DFT results

Ru$_{4}$NbY$_{3}$ in P4/mmm, #123 | LAK (remark: doubtful) | DOS near E$_{F}$ (about ±0.2 eV): 0.398 states/eV per atom
BiCa$_{2}$Br in R$\bar{3}$m, #166 | optB88-vdW | V/N: 33.1 Å3/atom
MgZrPd2 in Fm-3m | rSCAN | E$_{form}$: -0.72 eV atom⁻¹
Zr$_{3}$N$_{2}$S in P6$_{3}$/mmc, #194 | PBEsol | C33: 376.4 GPa | C44: 177.9 GPa | ν$_{VRH}$: 0.244 | isotropic aggregate V$_{P}$: 7.628 km s⁻¹ | v$_{t}$ (polycrystal): 4.441 km s⁻¹ | θ$_{D}$ from elastic constants: 616.6 K
PdZr$_{2}$N in R$\bar{3}$m, #166, lattice fixed to that of Ti$_{2}$PdN | r2SCAN | theoretical bandgap energy: 0.00 eV
PbPtAl$_{2}$Ca in Fmm2, #42 | HISS | V/N: 21.6 Å3/atom
hcp Al in P6$_{3}$/mmc, #194, +1.6% [0001] uniaxial strain | LDA (remark: doubtful) | strain-induced change in total energy: 1.605 meV per atom
B$_{3}$GaSb$_{4}$ in P3m1, #156 | HSE06 (remark: doubtful: it includes the strain energy of another functional's geometry) | E$_{form}$: 0.32 eV atom⁻¹
Al6N2P3As in P3m1 | PBEsol | C44: 37.54 GPa | ν$_{VRH}$: 0.312 | Vickers hardness H$_{V}$ from an empirical formula: 6.413 GPa | isotropic aggregate V$_{P}$: 7.333 km s⁻¹ | v$_{t}$ (polycrystal): 3.836 km s⁻¹ | θ$_{D}$ from elastic constants: 495.4 K
Al$_{5}$Zn$_{3}$ in R$\bar{3}$m, #166 | PBEsol (remark: without LO-TO splitting) | top zone-centre optical mode: 362 cm⁻¹
ordered Sr$_{1.5}$Ca$_{0.5}$Rh$_{3}$Zn in R3m, #160 | r2SCAN | V/N: 18.7 Å3/atom
RuO$_{4}$ in I$\bar{4}$2m, #121, at 1.5 GPa | r2SCAN | theoretical bandgap energy: 2.68 eV
Zn$_{5}$CuIr$_{2}$ in I4/mmm, #139, lattice fixed to that of Ni$_{2}$CuZn$_{5}$ | vdW-DF-cx | DOS near E$_{F}$ (about ±0.2 eV): 0.375 states/eV per atom
Zn$_{3}$Cu$_{2}$Sc$_{3}$ in P$\bar{6}$2m, #189 | r²SCAN+SOC | DOS near E$_{F}$ (about ±0.2 eV): 0.770 states/eV per atom
GaZnMo4C2 in P-6m2, #187 | SOGGA11 | E$_{form}$: -0.21 eV atom⁻¹
CuAuCo$_{2}$ in P4/mmm, #123 | LDA | net magnetic moment μ: 0.88 μB/atom